{"compound": "Si(100)-2×1 saturated with one NH2 and one H per dimer (NH2 groups aligned on one side of the row)", "system": "band of the rock of CH3 bonded to Si (the 3rd highest in wavenumber of 3 such; one mode per cell) at the reacting site after the step N-H* + SiMe3(NMe2) → N-SiMe3* + HNMe2, 1.2 nm² supercell", "method": "PBEsol", "remark": "the product may have lower forms", "ν̃_harm [cm-1]": 631}
{"compound": "vacant O site with 2 additional H near the a-HfO2/a-SiO2 interface (model #2)", "system": "in the amorphous HfO2, 0.3 Å away from interface 1", "method": "HISS", "remark": "one site in one model; not checked against measurements", "energy required to remove 2 H as free atoms, with the charge staying at +1 [eV]": 4.36, "energy required to remove 2 H as free atoms, with the charge staying at 0 [eV]": 5.33, "binding energy of 2 H relative to free atoms (positive = bound), with the Fermi level at the conduction band minimum of amorphous HfO2 [eV]": 5.33}
{"compound": "SiH2Br2(ads) → SiHBr2(ads) + H(ads) on clean Si-terminated ZrSi2(021), axes c < a < b", "method": "RPBE//rev-vdW-DF2", "remark": "not checked against measurements", "reaction energy at infinite separation of the adsorbed species [eV]": -1.07}
{"compound": "V_Ga near the Si3N4/Al0.25Ga0.75N interface on the polar faces of Al0.25Ga0.75N", "system": "depth 5.8 Å into Al0.25Ga0.75N from interface 1 (metal-face Al0.25Ga0.75N(0001)/Si3N4 interface), bonded to 4 N", "method": "HISS", "remark": "one site in one model; the defect moves or rebonds away from this site; the same calculation in HSE06 missed its lab check", "U_eff = E(q+1) + E(q−1) − 2E(q) at q = +3 [eV]": 1.01, "U_eff = E(q+1) + E(q−1) − 2E(q) at q = +2 [eV]": 0.15, "U_eff = E(q+1) + E(q−1) − 2E(q) at q = +1 [eV]": -0.85, "U_eff = E(q+1) + E(q−1) − 2E(q) at q = 0 [eV]": 1.21}
{"compound": "dimerized Si0.5Ge0.5(100) with OH at the Si end and H at the Ge end of each dimer, on alternating sides of the row", "system": "etch step (*Ge)2(*GeH)Si(OH) + HF(g) + HF(g) → (*Ge)(*GeH)SiF(OH) + *GeH + HF(g) (HF breaking the Si-Ge back bond, with a second HF as the proton's relay), Si site with initial bond lengths Si-O 1.66 Å and Si-Ge 2.39, 2.39, 2.46 Å, breaking the 2.39 Å bond, 1.22 nm² cell", "method": "transition-state theory on RPBE//r²SCAN+rVV10", "remark": "r2SCAN+rVV10 missed its lab check on barriers; one random arrangement of the alloy", "log₁₀ of the surface reaction rate constant k (s⁻¹) from the adsorbed state at 25 °C": -11.1, "log₁₀ of the surface reaction rate constant k (s⁻¹) from the adsorbed state at 250 °C": -0.9, "log₁₀ of the surface reaction rate constant k (s⁻¹) from the adsorbed state at 600 °C": 4.5}
{"compound": "AlSc", "space_group": "Pm-3m, No. 221", "system": "chromium diffusion via vacancies, substitutional on the Sc site, paired with V_Sc", "method": "RPBE on r²SCAN geometries", "remark": "not checked against measurements", "solute–vacancy binding energy (positive = attractive) [eV]": 0.09}
{"compound": "MoSi2", "space_group": "I4/mmm", "system": "V migration by the vacancy mechanism, on Mo's site, paired with a vacancy of Mo", "method": "PBEsol on r²SCAN geometries", "remark": "not checked against measurements; an upper bound; activation energies built on it missed their lab check", "migration barrier within the (001) plane [eV]": 6.20, "upper bound on the migration barrier for three-dimensional diffusion [eV]": 8.51, "energy of the highest solute–vacancy exchange transition state above the lowest-energy solute–vacancy pair [eV]": 5.63}
{"compound": "gas-phase dissociative electron attachment e⁻ + AlMe2(StBu) → AlMe(StBu)⁻ + CH3", "method": "CCSD(T)//ωB97X-D3(BJ)", "remark": "not checked against measurements", "reaction threshold energy from thermochemistry at 0 K [eV]": 1.99}
{"compound": "gaseous In(OEt)3", "system": "name: triethoxoindium", "method": "binary-encounter-Bethe (BEB) theory on Hartree-Fock orbitals with an ωB97M-V threshold", "remark": "not checked against measurements", "electron-impact total ionization cross section (TICS) at 10 eV [Å²]": 0.148, "electron-impact total ionization cross section (TICS) at 12 eV [Å²]": 1.01, "electron-impact total ionization cross section (TICS) at 15 eV [Å²]": 2.84}
{"compound": "first transition state in the aqueous acid hydrolysis of the Ge-Si bond of GeH(OH)2-SiH3 (a cluster model of SiGe) with H3O⁺", "system": "3 further explicit waters, etchant at 1 mol/L, dissociative path; at this point: Ge-Si breaks and H transfer", "method": "ωB97M-V/SMD//B3LYP-D4", "Ge-Si WBO (bond to leaving group)": 0.40, "IAO-derived charge of the germanium center [e]": 1.24, "q_IAO(leaving Si) [e]": 0.55}
{"compound": "amorphous ternary oxide containing gallium and zinc in a mole ratio of 1 to 1", "system": "O atom (bonded to 2 Ga and 1 Zn; 3.58 Å from the defect) at an O vacancy (charge +2; the missing O was bonded to 2 Ga and 1 Zn; nearest metals Ga at 1.6 Å, Ga at 2.0 Å, Zn at 2.0 Å, Zn at 3.0 Å and Zn at 3.4 Å)", "method": "HSE06 on r²SCAN geometries", "remark": "such values missed their lab check; a learned potential made the glass; includes a lasting rearrangement of the glass", "nuclear quadrupole coupling constant C_Q of ¹⁷O [MHz]": 5.73}
{"compound": "Zn diffusion along the coincidence interface of Cu(111) with C-terminated 3C-SiC(-1-1-1)", "system": "13:9 supercell match, relative rotation 13.9°, with the strain (-1.4% and -1.4%) applied to SiC", "method": "PBEsol", "remark": "the same calculation in r2SCAN missed its lab check; an idealized interface", "segregation energy from the energetically most favorable site in bulk copper (negative if exothermic) [eV]": -0.06}
{"compound": "reaction AlH2(acac)* → AlH(acac)* + H* on Al/Cu-terminated θ-CuAl2(101)", "system": "acac: acetylacetonate", "method": "optB88-vdW//rev-vdW-DF2", "remark": "the same calculation in rev-vdW-DF2 missed its lab check; the surface itself rearranges", "forward barrier Ea,fwd, referenced to the adsorbed reactant [eV]": 0.21, "apparent activation energy relative to the gas-phase reactant [eV]": -1.42}
{"compound": "RhH(CO)3 + N2O → RhH(O)(CO)3 + N2 (O transfer, gas phase)", "method": "transition-state theory with Eckart tunneling on PW6B95-D3(BJ)//ωB97X-D3(BJ)", "remark": "the same calculation in ωB97M-V missed its lab check on rates; part of the path wasn't followed, so the barrier may be higher; a far lower saddle may exist", "decadic logarithm of the reaction rate constant in cm³ per molecule per second at 100 °C in the high-pressure limit": -40.6, "decadic logarithm of the reaction rate constant in cm³ per molecule per second at 200 °C in the high-pressure limit": -34.6, "decadic logarithm of the reaction rate constant in cm³ per molecule per second at 300 °C in the high-pressure limit": -30.7, "decadic logarithm of the reaction rate constant in cm³ per molecule per second at 400 °C in the high-pressure limit": -28.0}
{"compound": "reaction CoCp(CO)2* → Co(cyclo[CCHCHCHCH])(CO)2* + H* on Si-terminated CoSi2(111) precovered with 5.4 CH3 per nm²", "system": "1.49 nm² surface supercell", "method": "rev-vdW-DF2", "remark": "this method missed its lab check on clean surfaces' barriers; the surface itself rearranges; it binds differently on the clean surface", "ETS(covered) − ETS(clean), both relative to the gas phase [eV]": 0.28}
{"compound": "the aqueous cleavage of the Si-O bond of SiF3-OTi(OH)3 (a cluster model of a silicate of Ti) by HF with H3O⁺", "system": "3 further explicit waters, etchant at 1 mol/L, its parts already together, associative path", "method": "LC-ωPBE-D3(BJ)/SMD//B3LYP-D4", "remark": "this method missed its lab check; includes the metal's uptake of water; the metal may hold too few waters; forms with a further bridge, which can be much lower, were left out", "Gibbs energy change ΔG for forming the prereaction complex from the separated reactants at 25 °C [kJ mol⁻¹]": -4.4, "relative Gibbs free energy of TS1 (Si-F bond forming and 2 H transfers, 25 °C, separated reactants set to zero) [kJ mol⁻¹]": 9.1, "free-energy difference at 25 °C (first intermediate, an adduct, minus separated reactants) [kJ mol⁻¹]": -27.3, "free energy of the second transition state (formation of the Si–O bond) relative to the isolated reactants at 25 °C [kJ mol⁻¹]": -5.2, "second-intermediate free energy referenced to the free reactants (adduct, 25 °C) [kJ mol⁻¹]": -29.3, "Gibbs energy ΔG at 25 °C of transition state 3 (silicon–oxygen bond cleavage accompanied by hydrogen transfer) referenced to infinitely separated reactants [kJ mol⁻¹]": 2.4}